Calculated properties

According to r2SCAN+U+rVV10, monoclinic CrN6H18I7 (C2/m) has a chromium 3d occupation number per atom of 4.2, a normalized first moment of the occupied Cr 3d projected density of states about the VBM of -3.13 eV, a nitrogen 2p occupation number per atom of 4.3, a normalized first moment of the occupied N 2p projected density of states about the VBM of -6.74 eV, a hydrogen 1s occupation number per atom of 0.5 and a normalized first moment of the occupied H 1s projected density of states about the VBM of -7.82 eV.

According to r2SCAN+rVV10, rhombohedral BaSn3As3 (R-3) has a barium 5p occupation number per atom of 6.0, a centroid of the occupied Ba 5p PDOS (EF = 0) of -13.55 eV, a tin 5s occupation number per atom of 1.6, a centroid of the occupied Sn 5s PDOS (EF = 0) of -6.15 eV, a tin 5p occupation number per atom of 2.2 and an arsenic 4s occupation number per atom of 1.7.